Computed values

Task: estimate the optPBE-vdW result for Ta2SiGe3 (space group P3m1).
Answer: V/N 24 Å³ per atom

Q: What does DFT-PBEsol give for Ta4Ti2C3 (space group P3m1)?
A: The lowest Γ-point phonon frequency excluding acoustic modes (imaginary reported as negative) is -66.48 cm^-1.